According to r2SCAN, Fe3Ni5 (R-3m) (at 5 GPa) has a lattice constant a of 2.477 Å, a lattice constant c of 48.60 Å, a density of 8.890 g/cm³, a mean distance to the nearest neighbour of 2.473 Å, a shortest distance from Fe to its first shell of neighbours of 2.472 Å and a longest distance from Fe to its first shell of neighbours of 2.494 Å.
According to HSE06, Pb$_2$SrBaS$_4$ (No. 10) has a calculated smallest direct gap of 2.436 eV.
According to r2SCAN, Cr3In (Pm-3n) has a volume of 13.4 Å³ per atom.
At the r2SCAN+D3(BJ) level, C$_{10}$H$_6$Br$_2$CuI$_4$N$_2$ (No. 2) shows a formation energy of -0.06 eV per atom.
According to r2SCAN, CdZrN2 (I41/amd) (+1% uniaxial strain along [001]) has a calculated band gap of 0.88 eV.
According to SCAN, RhNi$_5$MnTa (No. 47) (under uniaxial strain of +1.6% in the [010] direction) has a net magnetic moment of 0.68 μB per atom.
According to PBEsol, Ni$_4$Co$_5$Rh (No. 156) ((0001) plane strained biaxially by -1.5%) has a density of states within about 0.2 eV of the Fermi level of 1.088 states/eV per atom, a spin polarisation near the Fermi level of -55.54 %, a largest spin moment on one atom of 1.744 μB, an energy relative to the unstrained cell of 8.236 meV/atom and a mean in-plane stress, positive in tension of -8.193 GPa.
According to LDA, α-tin monoselenide (shear strain of +3.6% between the [100] and [010] directions) has a mean electron effective mass of 0.10 electron masses.
According to PBEsol, Cs3KAg2Sb2 (Pm) has a hole mass (harmonic mean over directions) of 1.658 m_e, a shear modulus (Hill average) of 6.59 GPa, a Young's modulus (Hill average) of 17.42 GPa, a Poisson's ratio (Hill average) of 0.321 and a longitudinal speed of sound in a polycrystal of 2.274 km/s.
At the PBEsol level, Ta$_5$Ti$_2$ (No. 139) ((100) plane strained biaxially by -1.2%) shows a density of states within about 0.2 eV of the Fermi level of 1.631 states/eV per atom, an energy relative to the unstrained cell of 3.903 meV/atom and a mean in-plane stress, positive in tension of -2.694 GPa.
At the HSE06+D3 level, HfS$_2$I$_2$ (No. 2) shows a calculated smallest direct gap of 2.434 eV.
According to r2SCAN, ZnPd$_3$Y$_2$Si$_4$ (No. 115) has a formation energy of -0.84 eV per atom.